First-principles data

When CaCuSb (space group P63/mmc) is calculated with rev-vdW-DF2, the net magnetization is 0.00 Bohr magnetons per atom.

When TaIBr4 (space group Pmmn) is calculated with HSEsol, the calculated direct band gap is 2.95 eV, the density is 4.12 g/cm³ and the E_hull (compound itself excluded from the hull) is 45 meV/atom.

We ran DFT-r2SCAN on Zr2Ti2N3 (space group C2/m) and found that its net magnetization is 0.00 Bohr magnetons per atom.

We ran r2SCAN, harmonic on gallium orthovanadate (space group Cmcm, orthorhombic) (element: Ga) and found that its RMS displacement of Ga along one axis at 298 K (r2SCAN) is 0.068 angstrom.